[PBEsol] K2ClBr [P4/mmm] (remark: without LO-TO splitting): maximum zone-center phonon frequency (no LO-TO splitting) = 142 cm⁻¹
[r2SCAN] K2SCl4IBr [I4] (remark: without LO-TO splitting): maximum zone-center phonon frequency (no LO-TO splitting) = 332 cm⁻¹
[PET-MAD-S 1.6 (machine-learned potential)] Rb2KI3 [P-3m1] (remark: without LO-TO splitting): maximum zone-center phonon frequency (no LO-TO splitting) = 118 cm⁻¹
[PET-OMat-S (machine-learned potential)] Sc2Te3 [P21/m] (remark: without LO-TO splitting): maximum zone-center phonon frequency (no LO-TO splitting) = 259 cm⁻¹